{"formula": "K2I3Br", "sg": "C2/m", "xc": "HSE", "remark": "doubtful: the cell and its end members may not have kept one structure", "ΔH_mix relative to KBr2 (C2/m) and KI2 (C2/m) [meV atom⁻¹]": 58.94}